Computed values

r2SCAN+U run on Eu2HN3Ti (Immm, No. 71) finished: E(trivalent) − E(divalent) = -1.12 eV per ion, relative volume decrease for the 2+ → 3+ valence transition = 9.2 %
r2SCAN+U run on Ni2Si2Yb3 (R-3m, No. 166) finished: E(trivalent) − E(divalent) = 0.10 eV per ion, relative volume decrease for the 2+ → 3+ valence transition = 10.8 %
r2SCAN+U run on ordered EuSb0.5As0.5 (R-3m, No. 166) finished: E(trivalent) − E(divalent) = -0.10 eV per ion, relative volume decrease for the 2+ → 3+ valence transition = 11.6 %
r2SCAN+U run on Eu2OSb2Sr2 (I4/mmm, No. 139) finished: E(trivalent) − E(divalent) = 1.23 eV per ion, relative volume decrease for the 2+ → 3+ valence transition = 5.5 %
r2SCAN+U run on BrEuNSr (P63mc, No. 186) finished: E(trivalent) − E(divalent) = 0.91 eV per ion, relative volume decrease for the 2+ → 3+ valence transition = 6.3 %
r2SCAN+U run on EuSe2 (I4/mcm, No. 140) finished: E(trivalent) − E(divalent) = 1.03 eV per ion, relative volume decrease for the 2+ → 3+ valence transition = 7.8 %
r2SCAN+U run on NaS2Yb (R-3m, No. 166) finished: E(trivalent) − E(divalent) = -1.54 eV per ion, relative volume decrease for the 2+ → 3+ valence transition = 3.7 %
r2SCAN+U run on Cu2EuNi3 (P6/mmm, No. 191) finished: E(trivalent) − E(divalent) = 0.04 eV per ion, relative volume decrease for the 2+ → 3+ valence transition = 2.8 %
r2SCAN+U run on Eu2N2O2W (I4/mmm, No. 139) finished: E(trivalent) − E(divalent) = 0.57 eV per ion, relative volume decrease for the 2+ → 3+ valence transition = 4.2 %